In3GaAl2N6 (Cm, no. 8), -1% biaxial strain in the (100) plane by PBE+D3 → average electron effective mass 0.13 m₀
LiPSe2 (Cc, no. 9), +1.6% biaxial strain in the (100) plane by GGA-PBE → average electron effective mass 0.44 m₀
Na2Si2Se5 (Cmcm), -0.75% biaxial strain in the (100) plane by GGA-PBEsol (remark: doubtful) → average electron effective mass 0.26 m₀
AgAlW2O8 (C2/c, no. 15) by GGA-PBEsol → average electron effective mass 2.39 m₀
ordered Cd0.75Zn0.25Te0.5Se0.5 (Cmm2, no. 35), +1% biaxial strain in the (010) plane, other dimensions held by GGA-PBEsol → average electron effective mass 0.04 m₀
HfZr2SnO8 (I-42m, no. 121) by TASK → average electron effective mass 0.93 m₀
ordered SrHf0.5Ti0.5O3 (I4/m, no. 87) by GGA-PBE (remark: doubtful) → average electron effective mass 0.81 m₀
ordered W0.5Mo0.5S2 (R3m, no. 160), -1.5% uniaxial strain along [1-100] by PBE+D3(BJ) (remark: doubtful) → average electron effective mass 0.57 m₀
ordered Ba0.5Ca0.5HfO3 (I-42m, no. 121) by GGA-PBEsol → average electron effective mass 0.95 m₀
Sc2Y3B3N8 (Pm) by GGA-PBEsol → average electron effective mass 0.44 m₀
ordered SrHf0.5Zr0.5O3 (I4/m, no. 87) by GGA-PBE → average electron effective mass 0.69 m₀
ordered SnS0.2Se0.2Te0.6 (I4mm, no. 107), on the lattice of Pb5SSeTe3 by GGA-PBE (remark: doubtful: the gap is so narrow that the bands may be inverted) → average electron effective mass 0.38 m₀